According to HSE06, a two-dimensional crystal of FeCoTe4 (P2/m) (2 layers thick) has a near-Fermi-level density of states (DOS, window half-width ≈ 0.2 eV) of 0.250 states/eV per atom, a spin polarization near E_F of 5.79 % and a maximum site-projected spin moment of 2.807 μB. At the PBEsol level, the BaPt2Ga2 (100) surface (P4/nmm) (6.7 Å thick) shows a calculated energy gap of 0.00 eV. According to HISS, Fr3Y2LuS6 (C2/m) has a compression modulus of 47 GPa. At the r²SCAN+D3(BJ)+SOC level, Pd5AuIn4 (P4/mmm) shows a near-Fermi-level density of states (DOS, window half-width ≈ 0.4 eV) of 0.314 states/eV per atom. According to LDA, a two-dimensional crystal of Ag2HfCl6 (P-31m) (4 layers thick) (remark: doubtful: the cell may not be fully relaxed) has a valence band maximum below the vacuum level of 7.10 eV. At the PET-OMAD-S (machine-learned potential) level, a Sn_{Ti} center in C15 TiCr2 (1 out of 8) shows a ΔE_sub of 0.46 eV. At the PBEsol level, Au3In3BiSb2 (P3m1) shows an enthalpy of formation of -0.10 eV atom⁻¹. At the HSE06 level, the BaTeO4 (001) surface (P2_1/c) (6.8 Å thick) shows a specific surface energy of 0.47 J/m2.